r²SCAN run on Al3BN2As2 [Cm] finished: calculated band gap = 0.2 eV
GGA-PBEsol run on ZnN6 [C2], uniaxial strain ∥ [100]: +2% finished: lowest optical phonon frequency at Γ (imaginary shown as negative) = 57.81 cm^-1, one-third of the trace of the high-frequency dielectric tensor = 3.074, n_avg (long-wavelength limit, mean over directions) = 1.753
GGA-PBEsol run on Ti4Pt3NiGe4 [R3m] finished: lowest optical phonon frequency at Γ (imaginary shown as negative) = 58.05 cm^-1, Tr(κ_L)/3 at room temperature = 15.34 W/(m·K), lattice contribution to the thermal conductivity normal to the c axis at room temperature = 17.56 W/(m·K), directionally averaged lattice thermal conductivity at room temperature without isotope scattering = 15.71 W/(m·K)
PET-MAD-S 1.6 (machine-learned potential) run on FrInS2 [C2/c] finished: volume per atom = 36 Å³/atom
r²SCAN+rVV10 run on MgYScHfO6 [R3] finished: CBM effective mass = 1.27 m₀
N12 run on Al3As2Bi [Imm2] finished: lowest optical phonon frequency at Γ (imaginary shown as negative) = 57.23 cm^-1
HISS+SOC run on MgPt2Al [I4/mmm] finished: electronic DOS in a window of about ±0.2 eV centered on the Fermi energy = 0.163 states/eV per atom, ⟨v_F⟩ = 13.23 10⁵ m/s
PET-MAD-S 1.6 (machine-learned potential) run on Al2InGaAsSb3 [Amm2], at the lattice parameters of Al2InGaPSb3 finished: lowest optical phonon frequency at Γ (imaginary shown as negative) = 26.27 cm^-1